Relaxed structures from a DFT study of a free-standing (010) film of 10 cation layers cut from β (C2/m) Ga2O3; indexed on a 12.2 × 3.0 × 5.8 Å cell, at -2% biaxial strain, bare

They can include metastable forms, forms that only their symmetry keeps from distorting, and reference structures, such as a clean host or a free molecule. Many lattices were held, and may come from another functional. Learned potentials proposed many of the starting structures, and made any amorphous part.

A film (40 Ga and 60 O atoms), relaxed in r2SCAN+rVV10:
100
Lattice="5.6968 0 0 2.8396 11.6564 0 0 0 30.9" pbc="T T F"
O 4.076 4.335 7.015
O 4.602 7.903 7.015
Ga 4.339 6.119 7.316
Ga 3.131 4.003 8.547
Ga 5.545 8.236 8.547
O 2.507 2.088 8.566
O 2.887 5.987 8.574
O 5.789 6.252 8.575
O 6.17 10.15 8.566
Ga 2.919 0.291 8.82
Ga 5.79 5.101 9.945
Ga 2.886 7.137 9.944
O 1.468 0.246 10.033
O 4.369 0.335 10.033
O 1.633 4.038 10.007
O 7.043 8.2 10.007
O 4.294 4.007 10.098
O 4.381 8.232 10.097
Ga 1.472 2.149 10.221
Ga 7.204 10.088 10.221
O 5.791 6.074 11.549
O 2.885 6.165 11.548
Ga 4.371 1.332 11.576
O 5.933 2.243 11.648
Ga 3.077 4.271 11.585
Ga 5.598 7.967 11.585
O 2.743 9.995 11.648
Ga 4.305 10.905 11.576
O 2.8 2.293 11.658
O 5.876 9.945 11.657
O 1.52 0.242 13.14
O 4.316 0.34 13.14
O 1.664 4.121 13.126
O 4.22 4.169 13.137
Ga 5.789 5.091 13.103
Ga 2.887 7.147 13.103
O 4.456 8.069 13.137
O 7.012 8.117 13.126
Ga 1.413 2.154 13.194
Ga 7.263 10.084 13.194
Ga 4.342 1.33 14.689
O 2.768 2.296 14.691
O 5.909 2.254 14.7
Ga 3.026 4.259 14.658
O 5.797 6.074 14.665
O 2.879 6.163 14.665
Ga 5.65 7.979 14.658
O 5.908 9.942 14.691
O 2.767 9.983 14.7
Ga 4.334 10.907 14.689
O 1.529 0.246 16.235
O 4.308 0.335 16.235
Ga 1.382 2.15 16.242
O 1.64 4.114 16.208
O 4.196 4.155 16.2
Ga 5.763 5.079 16.211
Ga 2.914 7.159 16.211
O 4.481 8.082 16.2
O 7.037 8.124 16.208
Ga 7.295 10.087 16.242
Ga 2.995 4.256 17.706
Ga 5.682 7.982 17.706
Ga 4.316 1.318 17.797
O 5.885 2.241 17.763
O 2.744 2.289 17.774
O 5.789 6.07 17.759
O 2.888 6.168 17.76
O 5.933 9.949 17.774
O 2.791 9.997 17.763
Ga 4.361 10.919 17.796
O 1.608 4.116 19.243
O 7.069 8.121 19.242
Ga 1.33 2.139 19.315
O 4.172 4.167 19.252
Ga 5.734 5.077 19.324
Ga 2.943 7.161 19.324
O 4.505 8.071 19.252
Ga 7.346 10.099 19.315
O 1.524 0.245 19.351
O 4.314 0.336 19.352
Ga 2.937 4.26 20.679
Ga 5.741 7.977 20.679
O 5.811 2.403 20.803
O 2.867 9.834 20.802
O 2.775 2.371 20.894
O 5.737 6.074 20.867
O 2.941 6.163 20.867
O 5.902 9.866 20.893
Ga 4.315 1.308 20.956
Ga 4.362 10.929 20.954
Ga 1.49 6.119 22.08
O 4.317 0.158 22.326
O 1.522 0.422 22.325
O 1.902 4.322 22.334
O 6.776 7.916 22.334
Ga 1.278 2.406 22.353
Ga 7.4 9.83 22.353
Ga 0.072 0.29 23.583
O 6.032 2.074 23.885
O 2.649 10.162 23.885

A film (40 Ga and 60 O atoms), relaxed in r2SCAN+rVV10:
100
Lattice="5.6968 0 0 2.8396 11.6564 0 0 0 31" pbc="T T F"
O 4.096 4.268 7.01
O 4.626 7.836 7.004
Ga 4.36 6.052 7.309
Ga 3.15 3.939 8.543
Ga 5.569 8.166 8.536
O 2.531 2.025 8.558
O 2.909 5.923 8.568
O 5.81 6.184 8.567
O 6.192 10.087 8.554
Ga 2.943 0.23 8.809
Ga 5.811 5.031 9.936
Ga 2.909 7.069 9.942
O 1.488 0.184 10.017
O 4.389 0.272 10.027
O 1.655 3.973 9.998
O 7.065 8.133 9.996
O 4.315 3.941 10.094
O 4.405 8.164 10.087
Ga 1.498 2.086 10.218
Ga 7.228 10.024 10.201
O 5.815 6.001 11.541
O 2.908 6.096 11.544
Ga 4.399 1.272 11.569
O 5.961 2.182 11.648
Ga 3.104 4.204 11.589
Ga 5.625 7.894 11.569
O 2.769 9.93 11.625
O 5.9 9.879 11.643
Ga 4.33 10.842 11.555
O 2.827 2.229 11.65
O 1.551 0.184 13.116
O 4.347 0.28 13.136
O 1.695 4.054 13.124
O 4.245 4.096 13.14
Ga 5.816 5.012 13.094
Ga 2.91 7.074 13.103
O 4.48 7.996 13.12
O 7.037 8.049 13.11
Ga 1.444 2.095 13.2
Ga 7.285 10.022 13.16
Ga 5.673 7.894 14.632
Ga 4.381 1.277 14.686
O 2.804 2.234 14.69
O 5.95 2.197 14.72
Ga 3.061 4.187 14.679
O 5.822 5.992 14.657
O 2.901 6.086 14.663
O 2.801 9.922 14.654
O 5.93 9.873 14.668
Ga 4.363 10.853 14.659
O 1.573 0.202 16.199
O 4.358 0.275 16.232
O 1.68 4.049 16.234
O 4.225 4.086 16.225
Ga 5.796 4.993 16.205
Ga 2.92 7.058 16.223
O 4.485 7.988 16.162
O 7.057 8.046 16.174
Ga 7.318 10.019 16.166
Ga 1.429 2.104 16.282
Ga 5.674 7.894 17.646
O 5.835 6.004 17.742
O 2.847 9.917 17.661
O 5.945 9.86 17.698
Ga 4.398 10.877 17.743
Ga 4.377 1.277 17.79
O 2.806 2.234 17.779
O 5.955 2.182 17.84
Ga 3.053 4.164 17.783
O 2.91 6.067 17.778
Ga 7.367 9.996 19.132
O 4.463 7.979 19.2
O 7.091 8.03 19.175
O 1.518 0.185 19.301
O 4.326 0.216 19.305
O 4.295 4.152 19.289
Ga 5.864 5.071 19.34
O 1.684 4.051 19.377
Ga 2.933 7 19.372
Ga 1.369 2.105 19.466
Ga 5.735 7.956 20.564
O 5.897 9.864 20.627
O 2.849 9.727 20.691
O 2.786 2.266 20.794
Ga 4.315 10.829 20.831
Ga 4.195 1.153 20.915
Ga 3.297 4.123 20.878
O 5.783 6.121 20.869
O 5.85 1.996 21.018
O 2.838 6.049 20.958
Ga 7.227 9.924 22.018
Ga 7.162 6.302 22.205
O 6.734 8.145 22.303
O 4.597 0.046 22.407
O 4.01 4.113 22.53
O 4.606 11.458 22.479
Ga 0.582 1.113 22.741
Ga 5.594 3.891 23.27
O 6.827 5.17 23.506
O 6.073 2.331 23.996
